formula  system  functional  Ir 4f7/2 binding energy (referenced to the Fermi level, calibrated to one measured line) [eV]  Ir 4f7/2 core-level shift with respect to the substrate line [eV]  initial-state contribution to the Ir 4f7/2 core-level shift relative to the substrate peak [eV]  final-state relaxation term in BE(Ir 4f7/2) − BE(substrate Ir 4f7/2) [eV]
(2×2)-O_fcc/Ir(111) at θ_O = 0.25  surface Ir atom (bonded to 9 Ir, and to O of the adsorbate; 1.2 Å below the adsorbate-free surface's top heavy atom) beside intact adsorbed acetone, surface coverage 0.98 nm⁻²  r2SCAN ΔSCF on r2SCAN+rVV10 geometries  60.52  -0.29  -0.34  0.05